First-principles data

Crystal & Space group & Functional & Result \\
\hline
intermetallic Sc$_3$MnPd$_2$ & Pmmm, no. 47 & r²SCAN & minimum scandium–palladium bond distance d$_{min}$ 2.81 Å; minimum scandium–manganese bond distance d$_{min}$ 2.83 Å \\
MgTi$_2$C (magnesium titanium carbide) & P6$_3$/mmc, no. 194 & r²SCAN & minimum titanium–carbon bond distance d$_{min}$ 2.11 Å; NN Mg–Mg separation 3.09 Å \\
Rb3CmO4 & P2/c & r²SCAN & d$_{NN}$(Cm–O) 2.06 Å; minimum rubidium–oxygen bond distance d$_{min}$ 2.70 Å \\
TlAg$_2$IBr$_2$ & P2$_1$/m, no. 11 & r2SCAN+rVV10 & minimum silver–bromine bond distance d$_{min}$ 2.69 Å; minimum silver–iodine bond distance d$_{min}$ 2.88 Å; minimum thallium–bromine bond distance d$_{min}$ 3.17 Å \\
Ba2Sr6PdPt & Fm-3m & r²SCAN & minimum strontium–platinum bond distance d$_{min}$ 3.04 Å; minimum strontium–palladium bond distance d$_{min}$ 3.09 Å; minimum barium–strontium bond distance d$_{min}$ 4.33 Å \\
C$_9$H$_9$BrCuN$_5$ & P$\bar{1}$, no. 2 & r2SCAN+rVV10 & minimum carbon–hydrogen bond distance d$_{min}$ 1.08 Å; NN N–N separation 1.31 Å; minimum carbon–nitrogen bond distance d$_{min}$ 1.33 Å; NN C–C separation 1.38 Å; minimum copper–nitrogen bond distance d$_{min}$ 1.96 Å; minimum copper–bromine bond distance d$_{min}$ 2.38 Å \\
Pd2Al3 & I4/mmm & r²SCAN & minimum palladium–aluminum bond distance d$_{min}$ 2.59 Å \\
TiTa2P & Cmcm & r²SCAN & minimum tantalum–phosphorus bond distance d$_{min}$ 2.52 Å; minimum titanium–phosphorus bond distance d$_{min}$ 2.63 Å \\